Calculations on GaNbSe₄ (P2/m) ((100) plane strained biaxially by -0.8%) with PBE+D3(BJ) yield a longest distance from Ga to its first shell of neighbours of 2.743 Å and a strain normal to the (100) plane of 0.925 %.
With DFT-PBEsol, we obtain for Ga (Cmce) (-2.4% uniaxial strain along [010]) a longest distance from Ga to its first shell of neighbours of 2.778 Å and a mean transverse strain of 0.725 %.
Calculations on CuGaAsCl (I212121) with DFT-PBE yield a longest distance from Ga to its first shell of neighbours of 2.629 Å.
With DFT-PBE, we obtain for ordered InGa₀.₅Al₀.₅O₃ (Cm) ((100) plane strained biaxially by +0.5%) a longest distance from Ga to its first shell of neighbours of 2.202 Å and a strain normal to the (100) plane of -0.503 %.
With DFT-PBEsol, we obtain for AuGa3 (Amm2) (+3% biaxial strain in the (001) plane) a longest distance from Ga to its first shell of neighbours of 3.165 Å and a strain normal to the (001) plane of -3.295 %.
With DFT-PBE, we obtain for In₂GaAl₃As₆ (Cm) ((010) plane strained biaxially by -1%) a longest distance from Ga to its first shell of neighbours of 2.508 Å and a strain normal to the (010) plane of 0.620 %.
Calculations on Ga₄NAs₃ (Cmmm) with DFT-PBE yield a longest distance from Ga to its first shell of neighbours of 2.681 Å.
Calculations on GaB₂N₂P (Cm) (under an applied pressure of 10 GPa) with rev-vdW-DF2 yield a longest distance from Ga to its first shell of neighbours of 1.826 Å and a change in volume of -14.57 %.
With DFT-PBE, we obtain for LiGaAsCl (I212121) (+2% biaxial strain in the (010) plane, other dimensions held) (remark: doubtful) a longest distance from Ga to its first shell of neighbours of 2.709 Å.
Calculations on In2Ga4P5As (Cm) (-3.6% uniaxial strain along [100]) with DFT-PBEsol yield a longest distance from Ga to its first shell of neighbours of 2.413 Å and a mean transverse strain of 0.935 %.
With DFT-PBEsol, we obtain for monoclinic GaAlO₃ ((001) plane strained biaxially by +0.75%) a longest distance from Ga to its first shell of neighbours of 2.078 Å.
With DFT-PBEsol, we obtain for Y3GaO6 (Cmc21) a longest distance from Ga to its first shell of neighbours of 1.878 Å.
Calculations on Ga₃Al₃N₅As (Cm) ((001) plane strained biaxially by -1%) with DFT-PBE yield a longest distance from Ga to its first shell of neighbours of 2.043 Å and a strain normal to the (001) plane of 0.796 %.
With DFT-PBEsol, we obtain for AlGa₂N₃ (Imm2) ((001) plane strained biaxially by +0.5%) a longest distance from Ga to its first shell of neighbours of 1.958 Å and a strain normal to the (001) plane of -0.554 %.
With DFT-PBEsol, we obtain for InGa₅N₆ (Cm) (uniaxial strain ε = +2% along [100]) a longest distance from Ga to its first shell of neighbours of 2.001 Å and a mean transverse strain of -0.544 %.
Calculations on Sc₄Ga₃BN₈ (Pm) (under an applied pressure of 6 GPa) with DFT-PBE yield a longest distance from Ga to its first shell of neighbours of 2.096 Å and a change in volume of -3.933 %.
With DFT-PBE, we obtain for Ga4AlP5 (Cm) (-1% biaxial strain in the (001) plane) a longest distance from Ga to its first shell of neighbours of 2.382 Å and a strain normal to the (001) plane of 0.704 %.
With DFT-PBEsol, we obtain for GaSb3SeTe5 (Imm2) a longest distance from Ga to its first shell of neighbours of 3.064 Å.
With DFT (r2SCAN), we obtain for ScInGa2Al2N6 (Cm) (+0.5% biaxial strain in the (100) plane) a longest distance from Ga to its first shell of neighbours of 2.022 Å and a strain normal to the (100) plane of -0.427 %.